Computed values

Calculations on Sn_Cd at the Te core of the 30° Shockley partial dislocation in CdTe (space group No. 216) (Burgers vector 1/6⟨112⟩, line along ⟨110⟩, glide plane (111), lowest core structure found, one defect per 18.5 Å of line) with r2SCAN yield a shortest bond length of Sn at the dislocation core in the +2 charge state of 2.77 angstrom, a Löwdin charge on Sn at the dislocation core in charge state +2 of 0.42 e, a lowest-energy site to core center distance (q = +2) of 0.8 angstrom and a percentage excess in Voronoi volume, in the pristine core, at its preferred site in charge state +2 of -3.2 %.